DFT results

formula & symmetry & functional & remark & result \\
\hline
Zn3Al2S6 & R3 & r²SCAN & - & VB1–VB2 splitting 0.16 eV \\
Nb$_{7}$Zn$_{6}$ & R-3m, No. 166 & r²SCAN & - & CIELAB lightness L* 81; CIE 1976 a* coordinate 0.00; color parameter b* 0.00; chroma (C*$_{ab}$) 0.00 \\
Sr$_{3}$Ru$_{4}$Sn$_{4}$ & I-43m, No. 217 & r²SCAN & metallic, and in good metals electrons carry most of the heat & bulk/shear modulus ratio 2.30; longitudinal wave speed c$_{L}$ 4.47 km/s; speed of sound (transverse waves) 2.35 km/s; average sound velocity 2.62 km/s; Debye temperature (Θ$_{D}$) 270 K; lower limit of lattice thermal conductivity 0.61 W m-1 K-1 \\
La$_{2}$IrCuAs$_{2}$O$_{2}$ & P-4m2, No. 115 & r²SCAN & - & N(E$_{F}$) including spin-orbit coupling 0.38 per eV per atom \\